At the r²SCAN-D4/SMD//B3LYP-D4 with no outer waters level, the aqueous conversion of [Ce(C3H2O4)(H2O)8]⁺ (tricapped trigonal prismatic, doublet, ligand bound by 1 carboxyl O) to [Ce(C3H2O4)(H2O)5]⁺ (capped trigonal prismatic, doublet, ligand bound by 2 carboxyl O) (balanced by liquid water; ligand, in any protonation state: malonate) (remark: not checked against measurements; Ce's f orbital was held fixed, which can move it by several kJ/mol) shows a standard Gibbs free energy change at 25 °C of -1.3 kJ/mol.

According to scalar-relativistic CCSD(T), a neutral Cs atom interacting with a neutral Re atom in vacuum (lowest state found, referenced to the free atoms) (remark: not checked against measurements; lacks spin-orbit coupling, which matters here) has an E_int at R = 1.2 Å of 142.7 eV, an E_int at R = 1.3 Å of 94.69 eV, an E_int at R = 1.4 Å of 62.98 eV, an E_int at R = 1.5 Å of 42.24 eV, an E_int at R = 1.6 Å of 28.20 eV and an E_int at R = 1.8 Å of 12.27 eV.

According to harmonic transition-state theory on r²SCAN+rVV10//rev-vdW-DF2, the step in which adsorbed AlI2 and adsorbed NiCl2 react to give adsorbed AlClI2 and adsorbed NiCl on Al/Ni-terminated NiAl(110) (remark: the same calculation in rev-vdW-DF2 missed its lab check on barriers; further bonds break past the saddle) has a log10 of the forward reaction rate per site in s⁻¹ at unit coverages and 200 °C of 7.4, a log10 of the forward reaction rate per site in s⁻¹ at unit coverages and 300 °C of 8.3 and a log10 of the forward reaction rate per site in s⁻¹ at unit coverages and 400 °C of 9.0.

According to PBEsol on r²SCAN geometries, amorphous NbN with one added Ir atom (optimized from starting points in the largest free-volume pockets, avg. over sites) (remark: the same calculation in r2SCAN missed its lab check; a learned potential made the glass; other atoms move most in some hops; the glass settled further at some sites; single hops understate the barrier to diffusion) has a minimum migration energy for one hop of 1.90 eV and an insertion energy at the transition state of the easiest hop, with respect to bulk Ir of 2.48 eV.

According to r²SCAN ΔSCF on r²SCAN+rVV10 geometries, a Si atom (in C3H9Si; bonded to 3 C, and to O of the surface) of reacted SiMe3Cl (split into C3H9Si (on O) and Cl (on Hf)) on surface-hydroxylated m-HfO2(-111) (2.3 OH_t and 2.3 OH_br per nm²) (adsorbed at an areal density of 0.76/nm²) (remark: its lab check passed, but had no case like this; other products may be lower) has a Si 2p3/2 BE (vs. E_vac of the adsorbate-free surface, one-point calibration to experiment) of 106.27 eV.

At the HISS level, an O vacancy near the interface of amorphous Al2O3 on amorphous In3GaZn2O8 (1.2 Å into the amorphous Al2O3 from interface 1, at a site bonded to 3 Al) (remark: one site in one model; one charge is only metastable; the same calculation in HSE06 missed its lab check) shows a thermodynamic charge-state transition energy (+1/0) measured from the valence band top of amorphous In3GaZn2O8 of 3.50 eV.

At the harmonic transition-state theory on optB88-vdW//rev-vdW-DF2 level, the surface reaction N2H4(ads) + Cl(ads) → NH2NH(ads) + HCl(ads) on Ru(0001) bearing 6.9 preadsorbed Cl per nm² (1.02 nm² of surface per periodic cell) (remark: the same calculation in rev-vdW-DF2 missed its lab check on clean surfaces' barriers; an adsorbed state may be short-lived; the barrier may be too high, as the path starts above the reactants' lowest state) shows a log10 of the reverse reaction rate per site in s⁻¹ at unit coverages and 300 °C of 10.1.

According to HSE06 + Boltzmann transport with a constant relaxation time, Mg3Pd intermetallic (P6_3/mmc, #194) (r²SCAN geometry) (remark: the same calculation in r2SCAN missed its lab check on Hall coefficients for a constant mean free path; a component's sign depends on the scattering that is assumed) has an ordinary RH (B ∥ a, B → 0, 295 K) of 0.048 ×10⁻¹⁰ m³/C, a normal Hall coefficient at 295 K in a weak magnetic field parallel to c (negative for n-type conduction) of 0.928 ×10⁻¹⁰ m³/C and a 295 K ordinary Hall coeff. (low field, avg. over directions, − for electrons, + for holes) of 0.341 ×10⁻¹⁰ m³/C.

According to harmonic transition-state theory on RPBE//rev-vdW-DF2, the reaction Al(N(CH3)2)(CH3)* → Al(CH3)* + N(CH3)2* on Mo(110) has a log10 of the forward rate constant in s⁻¹ at 200 °C of 9.5, a log10 of the forward rate constant in s⁻¹ at 300 °C of 10.0, a log10 of the forward rate constant in s⁻¹ at 400 °C of 10.4 and a log10 of the reverse reaction rate per site in s⁻¹ at unit coverages and 300 °C of 7.7.

At the ωB97M-V/SMD//B3LYP-D4 level, the second transition state in the aqueous cleavage of the In-O bond of [In(OH)3-OSi(OH)3]⁻ (a cluster model of a silicate of In) by F⁻ (3 further explicit waters, etchant at 1 mol/L, a path on which the metal first binds the new group; at this point: 2 H transfers) (remark: continuum solvation is poor at so high a charge) shows a Wiberg bond index of the In–O bond to the leaving group of 0.18, an IAO partial charge of the central In of 1.53 e and an IAO charge on the leaving O of -0.92 e.

According to CCSD(T)//ωB97X-D3(BJ), gaseous Re(OH)4 (name: tetrahydroxorhenium) (remark: not checked against measurements) has a vertical IE of 8.48 eV, an adiabatic ionization potential of 7.29 eV and a vertical EA of 1.06 eV.

At the rev-vdW-DF2 level, O3 adsorbed on bare Pd(111) (coverage 0.95 per nm², reacted: split into O2 (on Pd) and O (on Pd), 1 O-O bond opened) (remark: the same calculation in r2SCAN+rVV10 missed its lab check; other products may be lower) shows an energy of reactive adsorption from the gas phase, negative for exothermic adsorption of -3.68 eV.

At the transition-state theory on ωB97M-V//r²SCAN+rVV10 level, H2 adsorbed on a full inhibitor layer of ethanethiol (bound by EtSH + OH* → C2H5S* + H2O; 4.5 per nm²) on OH-terminated amorphous Al2O3 (7.2 OH nm⁻²) (cell footprint 1.11 nm²) (remark: r2SCAN+rVV10 missed its lab check on layers' densities and losses; one patch of a glass that a learned potential made; the slab has a lower form) shows a log10 of the rate coefficient for molecular desorption in s⁻¹ at 150 °C of 12.9, a log10 of the rate coefficient for molecular desorption in s⁻¹ at 250 °C of 12.9, a log10 of the rate coefficient for molecular desorption in s⁻¹ at 350 °C of 12.8 and a log10 of the rate coefficient for molecular desorption in s⁻¹ at 450 °C of 12.8.

According to DFT (r2SCAN), the coincidence interface of Al-terminated θ-CuAl2(001) with O-terminated α-quartz SiO2(0001) (matched at 3:5 surface cells, rotated by 15°, SiO2 strained by 3.5% and -0.4%) (remark: an idealized interface; the partner is strained, as a thick film wouldn't be; a lower structure may exist; the partner has distorted) has a smallest cross-interface Al-O distance of 1.76 Å, a smallest cross-interface Al-Si distance of 2.87 Å, a smallest cross-interface Cu-O distance of 3.07 Å and a smallest cross-interface Cu-Si distance of 4.09 Å.

According to PBE0-D3(BJ) on r²SCAN+rVV10 geometries, the reaction Si-O + HF → Si-F + H-O of one molecule with one Si-O bond in amorphous SiOₓ with x = 1.5 (modelled as Si44O66) (lowest found in a search over such bonds) (remark: barely checked against measurements; the glass is a bond-switching model; probably about 0.2 eV too low, to judge by coupled cluster on molecules) has a saddle-point energy (isolated molecule + pristine glass taken as zero) of 0.36 eV.

At the r²SCAN-D4//ωB97X-D3(BJ) level, the gas-phase EI fragmentation SiF3Cl + e⁻ → [SiF3]⁺ + Cl + 2e⁻ (remark: not checked against measurements) shows a minimum energy thermochemically required for the reaction at 0 K of 14.17 eV.